Simulation summary

r2SCAN with HSE06 band edges run on rhombohedral ordered Ga₀.₅Al₀.₅F₃ [R3̄, #148], Mg(Al) (remark: further charges may be stable) finished: spectral width of the emission at room temperature (e⁻ capture, initial q = 0) = 0.89 eV
r2SCAN+rVV10 with HSE06 band edges run on monoclinic Cd₂Mg₂TeSe₃ [C2, #5], F(Se), growth environment most conducive to this defect, lattice site 4c (0.25, 0.24, 0.26) finished: charge-state +1 formation energy (EF at the VB maximum) = -0.09 eV, charge-state 0 formation energy (EF at the VB maximum) = 2.05 eV, charge-state -1 formation energy (EF at the VB maximum) = 3.47 eV
r2SCAN+rVV10 run on orthorhombic ordered Mg₀.₂₅Hg₀.₇₅Te(110) surface [Pmn2₁, #31], MgTe-terminated, with HgTe beneath finished: surface formation energy = 0.29 J/m2
r2SCAN+rVV10 with HSE06 band edges run on Ba2CaAl2As4 [C2/m], Cr on Al's site finished: charge-state transition level (+/0) referenced to the VBM = 0.11 eV, donor ionization energy (+/0) = 0.73 eV, acceptor ionization energy (0/-) = 0.47 eV, charge-state transition level (0/-) under the CBM = 0.37 eV